Simulation summary

| formula | case | functional | remark | result |
|---|---|---|---|---|
| gas-phase reaction Ir(acac)(COD) + SiH₂Cl₂ → IrH(SiHCl₂)(acac)(COD) | acac: acetylacetonate, cod: 1,5-cyclooctadiene | r2SCAN-D4//ωB97X-D3(BJ) | the same calculation in ωB97M-V missed its lab check on activation energies | activation enthalpy at 298 K (from separated reactants, singlet path) 0.5 kJ/mol |
| oxidative addition reaction RhCl(CO)₂ + H₂S → RhH(SH)Cl(CO)₂ in the gas phase | - | PW6B95-D3(BJ)//ωB97X-D3(BJ) | the same calculation in ωB97M-V missed its lab check on activation energies | activation enthalpy at 298 K (from separated reactants, singlet path) -28.9 kJ/mol |
| gas-phase proton-transfer reaction Sn(OH)₂Cl₂ + H₂O → Sn(OH)₃Cl + HCl | - | PW6B95-D3(BJ)//ωB97X-D3(BJ) | the same calculation in ωB97M-V missed its lab check on activation energies; the saddle lies below the separated products | activation enthalpy at 298 K (from separated reactants, singlet path) 39.5 kJ/mol |
| the gas-phase protolysis Nb(NH2)F4 + NH3 → Nb(NH2)2F3 + HF | - | CCSD(T)//ωB97X-D3(BJ) | the same calculation in ωB97M-V missed its lab check on activation energies; the saddle lies below the separated products; its basis overbinds saddles with such heavy atoms, so the barrier is probably too low | activation enthalpy at 298 K (from separated reactants, singlet path) 50.4 kJ/mol |
| gas-phase formation of TaH₃I₂ and SiH₃I from TaH₂I₃ and SiH₄ via ligand exchange | - | CCSD(T)//ωB97X-D3(BJ) | not checked against measurements; the saddle lies below the separated products; its basis overbinds saddles with such heavy atoms, so the barrier is probably too low | activation enthalpy at 298 K (from separated reactants, singlet path) 79.8 kJ/mol |
| gas-phase formation of WO₂ClF and SiClF₃ from WO₂Cl₂ and SiF₄ via ligand exchange | - | PW6B95-D3(BJ)//ωB97X-D3(BJ) | not checked against measurements | activation enthalpy at 298 K (from separated reactants, singlet path) 98.5 kJ/mol |
| oxidative addition reaction RhCl₃ + CH₄ → RhH(CH₃)Cl₃ in the gas phase | - | PBE0-D3(BJ)//ωB97X-D3(BJ) | the same calculation in ωB97M-V missed its lab check on activation energies; a ground state's spin is unsure; a lower saddle may exist | activation enthalpy at 298 K (from separated reactants, triplet path) 87.9 kJ/mol |
| protonolysis reaction IrCl₃ + HN(CH₃)₂ → Ir(N(CH₃)₂)Cl₂ + HCl in the gas phase | - | PBE0-D3(BJ)//ωB97X-D3(BJ) | the same calculation in ωB97M-V missed its lab check on activation energies; strong spin-orbit coupling is left out | activation enthalpy at 298 K (from separated reactants, singlet path) -0.6 kJ/mol |
| the gas-phase silylation HfI4 + SiHCl3 → Hf(SiCl3)I3 + HI | - | ωB97M-V//ωB97X-D3(BJ) | not checked against measurements | activation enthalpy at 298 K (from separated reactants, singlet path) 181.4 kJ/mol |
| the gas-phase abstraction Co(tmeda)Cl2 + NH2 → Co(CH3N(CH3)CH2CHN(CH3)CH3)Cl2 + NH3 | tmeda: tetramethylethylenediamine | PW6B95-D3(BJ)//ωB97X-D3(BJ) | the same calculation in ωB97M-V missed its lab check on activation energies; spin-contaminated | activation enthalpy at 298 K (from separated reactants, triplet path) -17.2 kJ/mol |
| gas-phase protolysis WH2Cp2 + CH3CH2OH → WH(CH3CH2O)Cp2 + H2 | - | r2SCAN-D4//ωB97X-D3(BJ) | the same calculation in ωB97M-V missed its lab check on activation energies | activation enthalpy at 298 K (from separated reactants, singlet path) 201.7 kJ/mol |
| Mo(CH₂CHCH₂)₄ + SiH₃N(CH₃)₂ → Mo(CH₂CHCH₂)₃(N(CH₃)₂) + SiH₃CH₂CHCH₂ ligand-transfer reaction in the gas phase | - | r2SCAN-D4//ωB97X-D3(BJ) | not checked against measurements; part of the path wasn't followed, so the barrier may be higher | activation enthalpy at 298 K (from separated reactants, singlet path) 207.8 kJ/mol |